At the TASK on r²SCAN+rVV10 geometries level, (001)-oriented polar orthorhombic Hf0.5Zr0.5O2 (space group Pca2_1) between short-circuited (110)-oriented molybdenum electrodes (monodomain layer 8 cation planes thick, ordered cation sublattice, abrupt junctions, bcc Mo strained to be commensurate with the layer, P measured from cubic fluorite, O-rich upper interface (1/2 extra per outermost cation), polarized toward it) (remark: not checked against measurements) shows an out-of-plane electric field in the film (negative when opposite to the polarization) of -0.5 MV/cm. According to HSE06 on r²SCAN geometries (VASP), interstitial Li at the intrinsic stacking fault on (111) in SiC [F-43m] (charge +1) (remark: not checked against measurements; uncertain by about 0.01 eV from the potential step across the fault) has a minimum segregation energy over sites in the planar fault, for the side of the polar fault on which the defect has the lower energy, negative if bound to the fault of 0.258 eV and a minimum segregation energy over sites near the planar fault, for the side of the polar fault on which the defect has the lower energy, negative if bound to the fault of 0.001 eV.